DFT results

We ran DFT (LDA) on the point defect Ge_i (q = 0) in Sr2Au4ZnGe3 (P-4m2) (30-atom cell, chemical potentials of the pure elements) (remark: doubtful: it includes the strain energy of another functional's geometry) and found that its defect formation energy is 1.46 eV. We ran r2SCAN+rVV10 on a neutral Se vacancy (next to 2 Sb and 1 Sc) in a sheet of ScSbSe2Te (30-atom cell, from the pure elements) (remark: doubtful: it includes the strain energy of another functional's geometry) and found that its defect formation energy is 2.38 eV.